First-principles data

compound & symmetry & functional & remark & total magnetic moment per atom [Bohr magnetons per atom] \\
\hline
NaLi2Bi & Fm-3m & r2SCAN & - & 0.00 \\
cubic Ta$_{5}$Te$_{4}$S$_{4}$ & F$\bar{4}$3m & PBE & - & 0.23 \\
tetragonal FeMn$_{2}$AgSe$_{4}$ & I$\bar{4}$2m & r2SCAN & - & 0.62 \\
Sr2LaBiO6 & P21 & PBE & - & 0.00 \\
trigonal Lu$_{2}$TlAsS$_{2}$ & P$\bar{3}$m1 & rev-vdW-DF2 & - & 0.00 \\
monoclinic AcRa$_{2}$SbO$_{6}$ & P2$_{1}$ & HSE06 & - & 0.00 \\
CaBeC & P42/mmc & r2SCAN & - & 0.00 \\
orthorhombic CuScC & Pnma & r2SCAN & - & 0.00 \\
orthorhombic LiNa$_{5}$O$_{3}$ & Cmme & PBE & - & 0.00 \\
cubic FeLi$_{4}$H$_{6}$ & Im$\bar{3}$m & r2SCAN & - & 0.00 \\
hexagonal Sn$_{3}$Ir$_{2}$RhGd$_{3}$ & P$\bar{6}$2m & r2SCAN & - & 0.00 \\
IrPSe & P213 & r2SCAN & - & 0.00 \\
orthorhombic SiB$_{4}$N$_{5}$ & Imm2 & PBE & - & 0.00 \\
tetragonal Os$_{2}$Zr$_{2}$Ba$_{3}$O$_{12}$ & P$\bar{4}$m2 & r2SCAN & - & 0.00 \\
tetragonal WCrMnO$_{6}$ & P4$_{2}$nm & r²SCAN+U & - & 0.00 \\
TlCaF3 & Pm-3m & HSE06 & - & 0.00 \\
monoclinic Mn$_{3}$NaO$_{6}$ & P2$_{1}$/m & r²SCAN+U & the magnetic order is undecided & 1.00 \\
trigonal Al$_{2}$BaGe$_{2}$ & P$\bar{3}$m1 & r2SCAN & - & 0.00 \\
EuAlTeO6 & P312 & r2SCAN & the magnetic order is undecided & 0.67 \\
NaNiMnO4 & P21/m & r²SCAN+rVV10 & - & 0.29 \\
orthorhombic Os$_{2}$WB & Pnma & r2SCAN & - & 0.00 \\
hexagonal Pt$_{3}$Rh$_{2}$La & P6/mmm & r2SCAN & - & 0.00 \\
LiMn2AlTe4 & I-42m & r²SCAN+rVV10 & - & 0.00 \\
tetragonal MnZnS$_{2}$ & P$\bar{4}$m2 & r2SCAN & - & 0.00 \\